According to CCSD(T)//PBE0-D3(BJ), the gas-phase reaction RhCp(chd) → RhCp + chd (chd: 1,3-cyclohexadiene) (remark: not checked against measurements) has a reaction enthalpy for bond cleavage at 298 K of 357.9 kJ mol⁻¹.
According to r2SCAN+rVV10, (Y_Hf, V_O) defect pair at the 180° domain wall parallel to (010) in the polar orthorhombic Pca2₁ phase of Hf0.5Zr0.5O2 (with the tetragonal pattern reversed and the polar layers in register, which is locally Pbca, cations ordered in planes that alternate along c, charge +1, defect at (0, 0, 0) and (-0.25, -0.25, 0.25) of the non-polar parent's cell, 3-fold O site, one defect per 53 Å² of wall, wall moving with oxygen crossing the cation plane) (remark: not checked against measurements) has a domain-wall motion barrier without the defect, for the same wall area of 0.743 eV.
At the LAK on r2SCAN geometries level, an O atom (bonded to 3 In and 1 Zn; 3.21 Å from the defect) at interstitial H (charge +1; as a hydroxyl; nearest metals In at 2.7 Å, Ga at 2.7 Å, In at 2.8 Å, In at 2.8 Å and Ga at 3.2 Å) in amorphous In-Ga-Zn oxide (In:Ga:Zn = 4:2:3) (remark: such values missed their lab check; a learned potential made the glass) shows a C_Q(¹⁷O) of 2.23 MHz.
According to binary-encounter-Bethe (BEB) theory on Hartree-Fock orbitals with an ωB97M-V threshold, gaseous B(CH2SiMe3)Cl2 (name: dichloro(trimethylsilylmethyl)borane) (remark: not checked against measurements) has a peak total electron-impact ionisation cross-section of 21.7 Å² and a position of the maximum in the electron ionisation cross-section of 72 eV.
At the HSE06 ΔSCF on r2SCAN geometries level, Ga on In's site next to a vacancy of In in bixbyite In2O3 (Ia-3) (charge -3, on the In site with 6 O at 2.18 Å and the In site with 6 O at 2.13 to 2.23 Å, atom: In with 6 O at 2.08 to 2.31 Å, 3.3 Å from the defect) (remark: such values missed their lab check, which had only other elements) shows an In 3d core-level shift relative to the same site in the perfect crystal of -1.27 eV and an In 3d core-level shift with respect to the site-averaged pristine bulk value of -1.25 eV.
At the LAK ΔSCF on r2SCAN geometries level, a Zn atom (neighbours O at 1.91, 1.92, 1.96 and 2.14 Å; nearest metal In at 3.03 Å) in amorphous InGaZnO4 (defect-free, quenched sample 1) (remark: not checked against measurements; a learned potential made the glass) shows a Zn 2p binding energy relative to the average for zinc in the defect-free film of 0.44 eV.
According to HSE06, the oxygen interstitial complexed with a germanium dopant on a silicon site in beta-trisilicon tetranitride (charge -1, spin 1/2, about C1 symmetry, nucleus: O with 1 Si at 1.76 Å, part of the defect and with the most spin) (remark: this charge is never the stable one) has a l = 1 component of the spin population in the atom's PAW sphere of 0.635 electrons.
According to LDA on r2SCAN geometries, the antiphase boundary on (110) in InP (F-43m) (after sliding sideways from the ideal structure, under 3% compressive strain along the plane's normal, counting the work against that constant stress) (remark: not checked against measurements) has a fault energy per unit area of 380 mJ/m².
At the RPBE//rev-vdW-DF2 level, the reaction Al(CH3)2Cl* + CoCl2* → Al(CH3)2Cl2* + CoCl* on the Al/Co-terminated CoAl(110) surface (remark: close to its periodic image, so may depend on the cell's size; only an estimate, as no saddle converged) shows an Ea relative to separately adsorbed reactants of 0.20 eV.
According to rev-vdW-DF2, the reaction Ta((CH3)3CN)(N(CH3)2)3(NH3)* → Ta((CH3)3CN)(N(CH3)2)3* + NH3* on N-terminated ε-TaN(10-11) has a d(Ta–N) at the transition state for the bond being cleaved of 3.24 Å, a rigid-slab imaginary frequency at the first-order saddle point, given as a positive number of 146 cm⁻¹, a q_ads(TS), net Bader charge of -0.17 e and a ZPE correction to the forward barrier of -0.05 eV.
At the harmonic transition-state theory on r2SCAN+rVV10//rev-vdW-DF2 level, *SiCl2I2 → *SiCl2I + *I on t-WSi2(112) (tetragonal phase, Si-terminated) (remark: the same calculation in rev-vdW-DF2 missed its lab check on barriers; an adsorbate has partly split) shows a log10 of the rate constant of the forward reaction in s⁻¹ at 200 °C of 11.7, a log10 of the rate constant of the forward reaction in s⁻¹ at 300 °C of 11.7 and a log10 of the rate constant of the forward reaction in s⁻¹ at 400 °C of 11.8.
At the transition-state theory on r2SCAN+rVV10 level, tricarbonyl(trimethylenemethane)ruthenium adsorbed on a full inhibitor layer of 1,2,4-triazole (bound by triazole → C2H3N3*; 3.8 per nm²), less one molecule per cell, on clean Ru(0001) surface (1.57 nm² cell) (remark: not checked against measurements; it binds more strongly between the inhibitors; with estimated vibrations) shows an Arrhenius desorption activation energy of the intact molecule at 250 °C of 0.74 eV, a log₁₀ of the Arrhenius prefactor for desorption of the intact molecule, in s⁻¹, at 250 °C of 17.6, a log10 k_des (k_des in s⁻¹) for desorption of the intact molecule at 150 °C of 8.7, a log10 k_des (k_des in s⁻¹) for desorption of the intact molecule at 250 °C of 10.4 and a log10 k_des (k_des in s⁻¹) for desorption of the intact molecule at 350 °C of 11.5.
At the r2SCAN+rVV10 level, one H2O molecule in hydrogenated amorphous silicon (a-Si:H) containing 10% hydrogen (H12Si108 supercell) (at one cell's lowest site, centred 2.31 Å from the nearest atom of the undisturbed glass, closest contact H to H 1.94 Å, at rest) (remark: a learned potential made the glass; for the intact gas, which may also react with the glass) shows a 7th highest harmonic vibrational wavenumber of the guest in the rigid glass of 170 cm⁻¹, a 8th highest harmonic vibrational wavenumber of the guest in the rigid glass of 100 cm⁻¹ and a 9th highest harmonic vibrational wavenumber of the guest in the rigid glass of 70 cm⁻¹.
According to r2SCAN+rVV10, a surface O atom (bonded to Si, and to Ga of the adsorbate; 0.9 Å below the adsorbate-free surface's top heavy atom) beside reacted GaMe3 (split into C2H6Ga (on O) and CH3 (on Si)) on dried non-crystalline SiO2 with strained, surface-exposed Si and free OH at an areal density of 1.4 nm⁻² (coverage 0.69 per nm²) (remark: one small patch, and a learned potential made the glass; the surface is metastable, as it has a lower form; other products may be lower) has a bonded O–Si distance of 1.59 Å and an O–Ga bond length to the adsorbate of 1.81 Å.
According to binary-encounter-Bethe (BEB) theory on Hartree-Fock orbitals with an ωB97M-V threshold, gaseous CuCl(vtms) (name: chloro(vinyltrimethylsilane)copper) (remark: not checked against measurements; its ionization threshold is unsure; Hartree-Fock's electronic state may differ from DFT's) has an electron-impact total ionization cross section (TICS) at 70 eV of 21.2 Å², an electron-impact total ionization cross section (TICS) at 100 eV of 21.0 Å², an electron-impact total ionization cross section (TICS) at 200 eV of 17.3 Å², an electron-impact total ionization cross section (TICS) at 500 eV of 10.6 Å² and an electron-impact total ionization cross section (TICS) at 1000 eV of 6.58 Å².
According to r2SCAN+rVV10//rev-vdW-DF2, the reaction TiCpCl3(g) + 4 SiH2I2(g) → TiSi2(s) + CpH(g) + 3/2 SiCl2(g) + 1/2 SiI2(g) + 7 HI(g) (remark: this method missed its lab check, putting depositions too far uphill) has a reaction energy (electronic) of 9.00 eV, a reaction free energy at 200 °C with each gas at 1 bar of 5.50 eV, a reaction free energy at 300 °C with each gas at 1 bar of 4.85 eV and a reaction free energy at 400 °C with each gas at 1 bar of 4.20 eV.